First-principles data

[DFT-r2SCAN] orthorhombic YZrGe4 [Amm2, no. 38]: Bader volume averaged over Y sites = 15.4 Å³, Bader volume averaged over Zr sites = 14.8 Å³, Bader volume averaged over Ge sites = 22.1 Å³
[DFT-r2SCAN] orthorhombic Pb2MgO5 [Cmcm, no. 63]: Bader volume averaged over Pb sites = 15.0 Å³, Bader volume averaged over Mg sites = 5.0 Å³, Bader volume averaged over O sites = 16.0 Å³
[DFT-r2SCAN] monoclinic Rb2Zr6O13 [C2/m, no. 12]: Bader volume averaged over Rb sites = 26.0 Å³, Bader volume averaged over Zr sites = 10.6 Å³, Bader volume averaged over O sites = 16.2 Å³
[r²SCAN+U] triclinic Ca3Mn2Ir2O12 [P1, no. 1]: Bader volume averaged over Ca sites = 10.8 Å³, Bader volume averaged over Mn sites = 7.1 Å³, Bader volume averaged over Ir sites = 11.0 Å³, Bader volume averaged over O sites = 12.1 Å³